First-principles data

formula & symmetry & system & functional & remark & result \\
\hline
GaAs (F-43m) with 6.25% of the Ga atoms replaced by Sn (1.4×10²¹ cm⁻³) & - & periodic dopants in charge state q = 0, undoped lattice parameters from r2SCAN, w/o SOC & TASK on r²SCAN geometries & not checked against measurements & E$_V$(doped) − E$_V$(undoped) with the host cores aligned -0.056 eV; remaining spectral weight at the top of the valence band 99 %; Sn contribution to the valence band maximum 1.6 %; conduction-band shift ΔE$_c$ relative to the undoped crystal, aligned at the host cores -0.149 eV; spectral weight retained by the conduction band edge 93 %; projection of the CBM state onto Sn 6.7 % \\
the aqueous cleavage of the Si-F bond of Si(OSiH3)3-F (a cluster model of fluorinated SiO2) by water (helped by NH4⁺) & - & 3 further explicit waters, etchant at 1 mol/L, associative path & LC-ωPBE-D3(BJ)/SMD//B3LYP-D4 & this method missed its lab check; the change with temperature is unreliable & log10 of the Eyring rate constant per bond (s⁻¹) at 80 °C and 1 M etchant -0.8 \\
aniline adsorbed on bare cubic TaN(100), distorted & - & coverage 0.65 per nm², intact & vdW-DF2 & the thin slab distorts; the surface is metastable, as it has a lower form & shortest bond length between an C atom of the adsorbate and an Ta atom of the surface 2.35 angstrom \\
CNH* dissociation to NH* + C* on C49-TiSi$_2$(021) (Si termination, a < c < b setting) & - & - & harmonic transition-state theory on rev-vdW-DF2 & this method missed its lab check on barriers & log10 of the forward rate coefficient in s⁻¹ at 200 °C 6.0; log10 of the forward rate coefficient in s⁻¹ at 300 °C 7.2; log10 of the forward rate coefficient in s⁻¹ at 400 °C 8.1; log10 of the reverse rate constant in s⁻¹ at 300 °C, per site at unit coverages -4.4 \\
hydroxylated m-ZrO$_2$($\bar{1}$11) with 4.5 bridging OH/nm² & - & reaction C6H11O* + H* → C6H12O at a full inhibitor layer of 3-hexyne (bound by hexyne + H* → C6H11*; 3.0 per nm²), slab cell with a surface area of 1.33 nm² & r²SCAN+rVV10 & this method missed its lab check on layers' densities and losses & E$_a$ 1.27 eV; reaction energy with products adsorbed 1.13 eV; ΔE$_{rxn}$ to the separated products 2.34 eV; byproduct desorption energy, E$_{des}$ 1.21 eV \\
a-Ga-Zn-O (Ga:Zn = 1:2) containing an H_i defect & - & 156-atom cell, configuration 2, Fermi energy at the conduction band edge, ½H$_2$ reference & r2SCAN meta-GGA & a learned potential made the glass; not checked against measurements; includes a lasting rearrangement of the glass & minimum formation energy across sites in the -1 charge state (O–H configuration with two electrons trapped nearby) 0.43 eV \\
amorphous SiO$_2$ with 4.1 OH per 100 Å² of surface & - & bis(cyclopentadienyl)dihydridomolybdenum adsorbed on a full inhibitor layer of (dimethylamino)trimethylsilane (bound by SiMe3(NMe2) + H* → SiC3H9* + C2H7N; 2.8 per nm²), lateral cell area 1.45 nm², under 10 Pa of gas & transition-state theory on r²SCAN+rVV10 & not checked against measurements; one patch of a glass that a learned potential made; the slab has a lower form; with estimated vibrations & lg θ$_{eq}$ for molecular adsorption at 250 °C, with no reactions considered -8.3 \\
(2×1)-reconstructed Si(100) with OH/H-capped dimers (one of each per dimer), every OH on the same side of the row & - & etch step (*Si)2(*SiH)Si(OH) + HF(g) → (*Si)2(*SiH)SiF + H2O(g) (HF replacing OH), A = 1.18 nm² per surface cell & ωB97M-V//r²SCAN+rVV10 & r2SCAN+rVV10 missed its lab check on barriers & intrinsic activation energy (relative to the adsorbed reactant) 0.88 eV; saddle-point energy relative to the separated reactants 0.22 eV; backward barrier from the adsorbed product state 0.97 eV \\
Si-C bond-breaking step in wet etching of low-k SiCOH (modeled by the SiF$_3$-CH$_3$ cluster) by aqueous OH⁻ & - & with 4 extra explicit water molecules and 1 M etchant, via an associative route other than the lowest route identified & PBE0-D3(BJ)/SMD//B3LYP-D4 & this method missed its lab check & Δ‡G at 25 °C (greatest increase from the reactants or any preceding local minimum) 133.3 kJ/mol \\
S substituting for Si at the Σ9 (221)[1-10] symmetric tilt grain boundary in fluorite CoSi2 & - & substituting for Si 2.0 Å from the boundary plane, one solute atom per 1.27 nm² & r2SCAN meta-GGA & not checked against measurements & segregation energy from substitutional solution in the CoSi$_2$ bulk (negative when the solute is bound) -0.66 eV \\
self-supporting (101)-cut sheet of orthorhombic HfO$_2$ (polar space group Pmn2_1, No. 31) made up of 6 layers of cations & - & indices referred to a 3.4 × 5.1 × 3.8 Å cell, clean surfaces, faces labeled by the as-cut polarization & LDA on r²SCAN+rVV10 geometries & not checked against measurements; the film left that phase as it relaxed, and what it became depends on the search & slab energy in excess of the bulk crystal divided by the total area of both surfaces 1.608 J m⁻²; energy difference E − E$_m$ (m: bulk monoclinic P21/c phase) 538.1 meV per cation; vacuum-level shift on going from the negatively to the positively polarised face 0.00 eV \\
gas-phase ion-pair formation e⁻ + As(SiMe3)Cl2 → AsCl2⁻ + SiMe3⁺ + e⁻ & - & - & CCSD(T)//ωB97X-D3(BJ) & not checked against measurements; a ground state's spin is unsure & 0 K thermochemical threshold energy 7.22 eV \\
the fcc Rh(001) / fcc Ir(001) junction & - & listed from the bottom up, strained by up to 0.6%, close-packed rows parallel & r²SCAN + Landauer transport & this method missed its lab check; an idealized interface & specific resistance 0.0678 fΩ m²; mean reflection coefficient for electrons arriving from the bottom Rh layer 18.3 %; electron reflection coefficient R (mean), top Ir side incidence 7.48 %; Landauer conductance per unit area 1.904 ×10¹⁵ S/m² \\
thermal ALD of Ni2Si on Ni-terminated δ-Ni2Si(100) (axes b < a < c) from Ni(Me-amd)2, then SiH2I2 & - & doses: 10 Pa for 2 s then 100 Pa for 10 s, with 5 s purges, Me-amd: N,N'-dimethylacetamidinate & a mean-field microkinetic model on optB88-vdW//rev-vdW-DF2 (worse than guessing on published processes) & this model missed its lab check; growth from the precursor alone may be false; the precursor already loosens a ligand as it lands; the model has no sink for the precursor's carbon, so any that stays limits growth; some by-products' volatility is assumed; saturation is unsure, as dense layers rebuild the surface; unlimited, CVD-like growth from an endless supply of gas, off the film's composition, with solid C favoured & net Ni growth per cycle at 400 °C 130000 atoms/nm²; net Si growth per cycle at 400 °C 270000 atoms/nm² \\
Ge & Fd-3m & in tension along [210], other stresses relaxed & r2SCAN meta-GGA & - & smallest Christoffel matrix eigenvalue ρv² over all directions at 17.5% tensile strain 9.7 GPa \\
tetragonal BaMgGe (barium magnesium germanide) & No. 129 & after r2SCAN structural relaxation & HSE06 + Boltzmann transport with a constant mean free path & the same calculation in r2SCAN missed its lab check; its Fermi surface is small, so slight doping could change this greatly; the mean Hall coefficient's sign depends on the scattering that is assumed; so anisotropic that a polycrystal's value can lie far from the mean & ordinary R$_H$ at 295 K (H ∥ a, low-field limit, negative if electron-like) 13.2 ×10⁻¹⁰ m³/C; initial slope dρ_H/dB of the ordinary Hall resistivity at 295 K for B ∥ c (negative if electron-like) 16.5 ×10⁻¹⁰ m³/C; direction-averaged initial slope dρ_H/dB of the ordinary Hall resistivity at 295 K (negative if electron-like) 14.3 ×10⁻¹⁰ m³/C \\
dissociative ionization of gaseous LaCl$_2$Br into LaClBr + Cl⁺ + 2 e⁻ by electron impact & - & - & PBE0-D3(BJ)//ωB97X-D3(BJ) & not checked against measurements & 0 K thermochemical threshold energy 18.22 eV \\
surface reaction TiH* → Ti* + H* on the N/Ti-terminated TiN(100) surface & - & - & r²SCAN+rVV10//rev-vdW-DF2 & this method puts whole depositions too far uphill & reaction energy with each species adsorbed separately 1.07 eV \\
zinc-blende GaAs & F-43m & vacancy of As, charge 0, spin 1/2, about Cs symmetry, nucleus: Ga with 3 As at 2.50 to 2.63 Å and 1 Ga at 2.90 Å, 3.59 Å from the atom with the most spin, mean of 2 alike & HSE06 hybrid DFT & this charge is never the stable one; the isotropic part lacks core polarization & ⁶⁹Ga A-tensor eigenvalue of least magnitude 239 MHz; gallium-69 hyperfine parameter along the principal axis of second-strongest coupling 246 MHz; ⁶⁹Ga principal hyperfine coupling constant (largest in magnitude) 269 MHz \\
interstitial H at the Σ3 (112)[1-10] symmetric tilt grain boundary in L12 Al3Sc & - & areal solute density 1/1.64 nm⁻² & RPBE & not checked against measurements & lowest segregation energy relative to an interstitial site in bulk Al$_3$Sc (negative = favored) -0.68 eV \\
gas-phase dissociative electron attachment e⁻ + P(OEt)2 → P(OEt)⁻ + OEt & - & - & PBE0-D3(BJ)//ωB97X-D3(BJ) & not checked against measurements; a structure keeps a stray imaginary mode & 0 K thermochemical threshold energy 2.78 eV \\
amorphous Al2O3 with 7.2 OH per nm² & - & reaction GaCl3 → GaCl2* + Cl*, 1.11 nm² cell, gas at 10 Pa & transition-state theory on rev-vdW-DF2//r²SCAN+rVV10 & this method missed its lab check on sticking probabilities; a higher saddle may lie on the way; includes a surface proton's move; one patch of a glass that a learned potential made; other bonds change too; the slab has a lower form & log10 k$_{fwd}$ (k$_{fwd}$ in s⁻¹, adsorbed reactant) at 250 °C 7.9 \\
4H-SiC & - & N-As pair (N$_{C}$–As$_{Si}$), 4H polytype, charge +1, spin 1/2, on the hexagonal site of C and the quasi-cubic site of Si, about Cs symmetry, nucleus: C with 3 Si at 1.88 to 1.90 Å and 1 As at 1.92 Å, 1.92 Å from the atom with the most spin & r²SCAN on HSE06 geometries & - & atomic spin population (Voronoi partitioning) 0.059 electrons \\
clean wurtzite ZnO(10$\bar{1}$0) & - & C atom (in C3H9Si; bonded to 3 H and Si; one of 3 alike) of the adsorbed product of the step SiMe3(NMe2) → SiMe3* + NMe2*, adsorption density 0.75 nm⁻² & r²SCAN ΔSCF on r²SCAN+rVV10 geometries & its lab check passed, but had no case like this; the product may have lower forms & C 1s core-level binding energy (CLBE, from the surface's pre-adsorption vacuum level, aligned to one measured peak) 289.47 eV \\
a shorted capacitor of tetragonal (P4mm) KNbO3 (001) between VN(001) electrodes & - & 17 cation planes thick, ending in KO, rock-salt VN strained to fit the film, abrupt single-domain model, polarity named as it started, at the interface that the polarization points toward & r²SCAN+rVV10 & not checked against measurements; the film lost most of its polarization as it relaxed & d$_{int}$ (last cation plane of the film to first plane of the electrode) 2.66 angstrom; Δz$_{buckling}$ (first electrode layer) 0.82 angstrom; Bader charge summed over the near half of the electrode, per interface area 2.81 e/nm²; average Bader charge of the film's outermost O atoms -1.08 e; largest outward offset of the film's O from its terminal cation layer 0.50 angstrom \\
the gas-phase dissociation Fe(dmbd)(CO)2 → Fe(CO)2 + dmbd & - & dmbd: 2,3-dimethylbutadiene & r²SCAN-D4//ωB97X-D3(BJ) & not checked against measurements; a ground state's spin is unsure & BDE at 0 K 2.67 eV \\
substitutional Cl at the Si site 1.4 Å below the Si-terminated (011) surface of MnP-type RhSi & - & lattice parameters b < a < c & BEEF-vdW on rescaled rev-vdW-DF2 geometries & the same calculation in rev-vdW-DF2 missed its lab check on pure metals; metastable, as the impurity lies over 1 eV lower away from the site & reaction energy for substituting Cl for Si, consuming HCl(g) and yielding ½ H$_2$(g) and Si(s) 3.20 eV; ΔE$_{seg}$ (this site minus the equivalent site at 4.2 Å depth) -0.36 eV \\
CH$_2$CH* + O* → C$_2$H$_2$* + OH* step on the (111) surface of Ir & - & - & rev-vdW-DF2 & this method missed its lab check & E$_{TS}$ − E$_{IS}$, with the reactants adsorbed separately as the initial state 1.28 eV \\
gaseous AlMe2(tBu) & - & name: (tert-butyl)dimethylaluminium & ωB97M-V//ωB97X-D3(BJ) & - & vertical IE 8.53 eV; adiabatic ionization energy (AIE) 7.64 eV \\
Ag(111) with a single adatom & - & reaction Ag* + HI(g) + PMe3(g) → AgI(PMe3)(g) + 0.5 H2(g) at the added Ag atom (originally bonded to 3 Ag), A = 1.80 nm² per surface cell & rev-vdW-DF2//r²SCAN+rVV10 & not checked against measurements & ΔE$_{overall}$ per atom removed -1.18 eV \\
bare Ru(0001) & - & ordered monolayer of the phosphonic acid C11H26NO3P (R-PO(OH)2 → RPO3H* + ½ H2, R = 11-aminoundecyl) & BEEF-vdW on rev-vdW-DF2 geometries & this kind of calculation missed its lab check & SAM packing density with the lowest energy per adsorbate (3.17 vs 3.97 vs 4.54) 3.17 molecules/nm² \\
PdAl & P213 & 0.2 at.% excess Al & r²SCAN + dilute-defect thermodynamics & this method missed its lab check on diffusion in compounds & Q$_{eff}$ (E$_f$ + E$_m$) for diffusion via Al vacancies at 300 °C 3.59 eV; Q$_{eff}$ (E$_f$ + E$_m$) for diffusion via Pd vacancies at 300 °C 2.85 eV; total effective activation energy Q for diffusion by the Al antisite/vacancy defect pair at 300 °C, sum of formation and migration terms 2.90 eV; total effective activation energy Q for diffusion by the Pd antisite/vacancy defect pair at 300 °C, sum of formation and migration terms 6.59 eV; effective E$_a$ of diffusion by the divacancy mechanism at 300 °C, sum of formation and migration energies 4.01 eV; Q$_{eff}$ (300 °C, Al interstitial, formation + migration) 3.10 eV \\